Compound & System & Functional & Remark & Nearest-neighbour distance from Co [Å] \\
\hline
extra cobalt atom in amorphous SiOₓ where x = 1.75 & charge state +3, ground-state site in each structural model, averaged over models & r2SCAN & this method missed its lab check; the glass is a bond-switching model; charge or spin leaves the guest in some cells & 1.99 \\